Simulation summary

With LAK on r2SCAN geometries, we obtain for an In atom (bonded to 6 O; 3.76 Å from the defect) (the lower in coupling of 2 such) at an O vacancy holding one H (charge +1; as H on metal; the missing O was bonded to 1 In and 3 Zn; nearest metals Zn at 1.9 Å, Zn at 2.3 Å, In at 2.6 Å, Zn at 2.9 Å and Ga at 3.2 Å) in amorphous InGaZnO4 quenched at 270 K/ps (remark: such values missed their lab check, which had only other elements; a learned potential made the glass; includes a lasting rearrangement of the glass; the sign means little, as η is near 1) a quadrupole coupling C_Q of ¹¹⁵In of -201 MHz.